Simulation summary

1. post-perovskite MgGeO3 (Cmcm): DFT-LDA mean electron effective mass 0.29 m_e
2. TiPtCuAu (I-4m2): r²SCAN net magnetic moment 0.1 μB/atom
3. Ti6AgAu (Pm-3), 1 + 1 superlattice: BEEF-vdW formation energy -0.1 eV/atom
4. NiCu (P-6m2, #187), 1:1 superlattice: DFT-LDA density of states within about 0.4 eV of the Fermi level 1.104 states/eV per atom